tetragonal GaCuSiTe4 (I-4, no. 82) by MACE-MPA-0 (machine-learned potential) => ΔH_f -0.21 eV/atom